## Gd-doped polar orthorhombic Hf0.5Zr0.5O2 (Pca2₁) with Gd on 6.25% of cation sites and charge-compensating vacancies on 1.56% of O sites, ε = -2% (biaxial), (111) film, Hf15Zr15Gd2O63 SQS supercell, uniform P reversal, spacer and polar layers trading places
r2SCAN meta-GGA results
remark: the same calculation in r2SCAN+rVV10 missed its lab check; real films switch at far lower fields
ideal coercive field from the steepest point of the switching energy profile, forward: 4.8 MV/cm
intrinsic coercive field from the maximum slope of the switching path, backward: 6.3 MV/cm

## Ni-doped polar orthorhombic Hf0.5Zr0.5O2 (Pca2₁) with Ni on 9.38% of cation sites and charge-compensating vacancies on 4.69% of O sites, stress-free, one Zr15Hf14Ni3O61 SQS, homogeneous ferroelectric reversal, oxygen shifting across the cation planes via the Pbcm phase
DFT (PBEsol) results
remark: the same calculation in r2SCAN+rVV10 missed its lab check; real films switch at far lower fields
ideal coercive field from the steepest point of the switching energy profile, forward: 21.7 MV/cm
intrinsic coercive field from the maximum slope of the switching path, backward: 10.0 MV/cm